First-principles data

## monoclinic W₃MoS₄Te₂Se₂ (Pm)
rev-vdW-DF2 results
heat of formation: -0.64 eV/atom

## tetragonal ZnAl₂Se₄ (I4̄)
DFT (PBEsol) results
heat of formation: -0.80 eV/atom

## tetragonal Cs₂Ca₂BrCl₅ (I4/mmm)
DFT (PBE) results
heat of formation: -2.27 eV/atom

## hexagonal MgMn₆Ga₃As₃ (P6̄m2)
DFT-LDA results
remark: doubtful: it includes the strain energy of another functional's geometry
heat of formation: -0.10 eV/atom

## rhombohedral BiSbSe₃ (R3m), sheet, 1 layer
r2SCAN+D4 results
remark: doubtful: it includes the strain energy of another functional's geometry
heat of formation: -0.31 eV/atom

## tetragonal Nb₂HfO₆ (P4₂/mnm)
r2SCAN meta-GGA results
remark: doubtful: it includes the strain energy of another functional's geometry
heat of formation: -3.13 eV/atom

## In3PAs2 (Imm2)
PET-OMat-S (machine-learned potential) results
heat of formation: -0.23 eV/atom

## tetragonal Zn₂BiSbN₄ (I4̄m2)
MACE-MPA-0 (machine-learned potential) results
remark: doubtful: it relaxed to a cell whose proportions differ from the given one's by over 8%
heat of formation: 0.53 eV/atom